Calculated properties

We ran r²SCAN+rVV10 shifted to the HSE06 gap on C13H14ClN5 (No. 2) and found that its refractive index at 589 nm for light polarized at 26° to b is 1.57, its refractive index at 589 nm for light polarized at 20° to a is 1.87 and its 589 nm refractive index for polarization 34° off the c-axis is 2.11.